Calculated properties

formula & symmetry & method & ΔE_RPA relative to the competing phase mixture [meV per atom] \\
\hline
Sr₂OTe & P4/nmm, No. 129 & the RPA on the rivals' mixture (on r²SCAN's orbitals) & 8 \\